Simulation summary

wurtzite GaN, Ir_Ga defect, M_tot = 0 μ_B at q = +2, M_tot = 1 μ_B at q = +1
functional: HISS
remark: such values missed their lab check
PL FWHM (0 K, electron capture, initial charge +2): 0.46 eV
PL FWHM (0 K, hole capture, initial charge +1): 0.44 eV